First-principles data

| Crystal | Space group | Case | Theory | Remark | Result |
|---|---|---|---|---|---|
| Ag₂Ga₂Te₃S | C2, monoclinic | holes | r2SCAN + SOC | The undoped crystal's own electrons and holes change the coefficient by 10 μV/K or more up to 10¹⁸ per cm³ at 900 K, and the second set's often at heavier doping and lower temperature too. Those values hang on the gap, and on giving electrons and holes the same relaxation time. r2SCAN usually makes a gap too narrow. HSE06 gives these bands a gap of 1.32 eV | maximum PF/τ at 300 K 7.4 ×10¹⁰ W/(m K² s); maximum PF/τ at 600 K 22 ×10¹⁰ W/(m K² s); maximum PF/τ at 900 K 34 ×10¹⁰ W/(m K² s) |
| magnesium zinc telluride MgZn₄Te₅ | P3m1, trigonal | CB electrons | r2SCAN + SOC | - | thermoelectric power at 900 K and a carrier density of 1e+18 cm⁻³ -470 μV/K; thermoelectric power at 900 K and a carrier density of 1e+19 cm⁻³ -285 μV/K; thermoelectric power at 900 K and a carrier density of 1e+20 cm⁻³ -162 μV/K |